Calculations on orthorhombic Pbcn Hf0.5Zr0.5O2 (clamped to the polar phase's (111) plane at +3% biaxial strain, in its own lowest orientation, one quasi-random Hf16Zr16O64 cell) with DFT-PBEsol (remark: not checked against measurements) yield a smallest pseudocubic lattice constant of 5.034 Å, a pseudocubic lattice parameter b_pc, with a_pc ≤ b_pc ≤ c_pc of 5.203 Å and a maximum pseudocubic lattice parameter of 5.572 Å. Calculations on monoclinic P21/c HfO2 co-doped with Mg (6.25%) and Ta (12.5%) on the cation sublattice (stress-free, one quasi-random Hf26Ta4Mg2O64 cell) with r2SCAN+rVV10 (remark: not checked against measurements) yield a smallest pseudocubic lattice constant of 5.064 Å, a pseudocubic lattice parameter b_pc, with a_pc ≤ b_pc ≤ c_pc of 5.158 Å and a maximum pseudocubic lattice parameter of 5.242 Å. With DFT-PBEsol, we obtain for polar o-HfO2 with 6.25% of the cations replaced by Ti (clamped to the polar phase's (111) plane at -1% biaxial strain, in its own lowest orientation, one quasi-random Hf30Ti2O64 cell) (remark: not checked against measurements) a smallest pseudocubic lattice constant of 4.978 Å, a pseudocubic lattice parameter b_pc, with a_pc ≤ b_pc ≤ c_pc of 5.009 Å and a maximum pseudocubic lattice parameter of 5.196 Å. With DFT-PBEsol, we obtain for monoclinic Hf0.75Zr0.25O2 (P21/c) with uncompensated O vacancies on 1.56% of O sites (stress-free, one quasi-random Hf24Zr8O63 cell) (remark: not checked against measurements) a smallest pseudocubic lattice constant of 5.102 Å, a pseudocubic lattice parameter b_pc, with a_pc ≤ b_pc ≤ c_pc of 5.188 Å and a maximum pseudocubic lattice parameter of 5.269 Å. With DFT-PBEsol, we obtain for ZrO2, antipolar o-phase (Pbca), Si on 6.25% of cation sites, 1.56% of O sites vacant and uncompensated (stress-free, one quasi-random Zr30Si2O63 cell) (remark: not checked against measurements) a smallest pseudocubic lattice constant of 5.013 Å, a pseudocubic lattice parameter b_pc, with a_pc ≤ b_pc ≤ c_pc of 5.076 Å and a maximum pseudocubic lattice parameter of 5.226 Å. With DFT (LDA), we obtain for HfO2 in the tetragonal P42/nmc structure with Bi replacing 12.5% of the cations, charge-balanced by vacancies on 3.12% of the O sites (stress-free, one quasi-random Hf28Bi4O62 cell) (remark: not checked against measurements; the tetragonal cell is distorted, and is tetragonal only on average) a smallest pseudocubic lattice constant of 5.052 Å, a pseudocubic lattice parameter b_pc, with a_pc ≤ b_pc ≤ c_pc of 5.070 Å and a maximum pseudocubic lattice parameter of 5.143 Å. Calculations on Ce-substituted Hf0.5Zr0.5O2 (monoclinic, P21/c) with a Ce cation fraction of 6.25% (clamped to the polar phase's (001) plane at +3% biaxial strain, in its own lowest orientation, one quasi-random Hf15Zr15Ce2O64 cell) with DFT-r2SCAN (remark: not checked against measurements) yield a smallest pseudocubic lattice constant of 5.133 Å, a pseudocubic lattice parameter b_pc, with a_pc ≤ b_pc ≤ c_pc of 5.231 Å and a maximum pseudocubic lattice parameter of 5.445 Å. With r2SCAN+rVV10, we obtain for Ti-substituted ZrO2 (monoclinic, P21/c) with a Ti cation fraction of 6.25% (clamped to the polar phase's (111) plane at +3% biaxial strain, in its own lowest orientation, one quasi-random Zr30Ti2O64 cell) (remark: not checked against measurements) a smallest pseudocubic lattice constant of 4.980 Å, a pseudocubic lattice parameter b_pc, with a_pc ≤ b_pc ≤ c_pc of 5.153 Å and a maximum pseudocubic lattice parameter of 5.340 Å.